Calculated properties

| Formula | Space group | System | Theory | Remark | Result |
|---|---|---|---|---|---|
| W2MoN3 | P-62m | - | r2SCAN | doubtful | average DOS within approximately ±0.2 eV of the Fermi level 0.489 states/eV per atom |
| γ′-WCo3 | - | - | revPBE | - | average DOS within approximately ±0.2 eV of the Fermi level 0.970 states/eV per atom; ⟨v_F⟩ 2.047 10⁵ m/s; maximum local spin moment 0.000 Bohr magnetons |
| ordered Mg0.25Cd0.75 | - | film with its surfaces parallel to the (0001) planes, ~10 Å thick, outermost Mg replaced by Na | PBE | doubtful | average DOS within approximately ±0.2 eV of the Fermi level 0.374 states/eV per atom |
| NiCu2 | Immm | - | PBE | doubtful | average DOS within approximately ±0.2 eV of the Fermi level 0.588 states/eV per atom |
| PtPdNi2Si2 | P3m1 | - | r2SCAN | - | average DOS within approximately ±0.2 eV of the Fermi level 0.380 states/eV per atom |
| Ni2AuSn | Fm-3m | - | PBEsol | - | average DOS within approximately ±0.2 eV of the Fermi level 0.522 states/eV per atom; ⟨v_F⟩ 6.751 10⁵ m/s |
| NiSi2 | - | film with its surfaces parallel to the (111) planes, thickness ≈ 9 Å | PBE | - | average DOS within approximately ±0.2 eV of the Fermi level 0.323 states/eV per atom |
| TaS2 | R-3m | - | r2SCAN | - | average DOS within approximately ±0.2 eV of the Fermi level 0.461 states/eV per atom; ⟨v_F⟩ 5.603 10⁵ m/s |
| Hf3C2N | I4/mmm | - | PBE | - | average DOS within approximately ±0.2 eV of the Fermi level 0.195 states/eV per atom |
| CuAl3 | C2/m | (010) surface plane, t_film = 8.4 Å | PBEsol | doubtful: the k-mesh, or the interpolation on it, may be too coarse | average DOS within approximately ±0.2 eV of the Fermi level 0.347 states/eV per atom |
| L12 Ni3Fe | Pm-3m | (111) surface plane, t_film = 8.1 Å | PBE | - | average DOS within approximately ±0.2 eV of the Fermi level 0.826 states/eV per atom; spin polarization near the Fermi level -66.53 %; maximum local spin moment 2.916 Bohr magnetons |
| Mg3Sn | Pm-3m | - | LDA | - | average DOS within approximately ±0.2 eV of the Fermi level 0.404 states/eV per atom; ⟨v_F⟩ 9.589 10⁵ m/s |
| Ga2Al3 | C2/m | (010) surface, 8.8 Å film | PBE | doubtful | average DOS within approximately ±0.2 eV of the Fermi level 0.528 states/eV per atom |
| ordered Zr0.5Ti0.5N | P-6m2 | (11-20) surface plane, t_film = 9.2 Å | PBE | - | average DOS within approximately ±0.2 eV of the Fermi level 0.520 states/eV per atom |
| Si2CGe | R3m | - | PBE | - | average DOS within approximately ±0.2 eV of the Fermi level 0.215 states/eV per atom |
| ZrTa2C3 | Immm | (001) surface plane, t_film = 9.6 Å | PBE | - | average DOS within approximately ±0.2 eV of the Fermi level 0.382 states/eV per atom |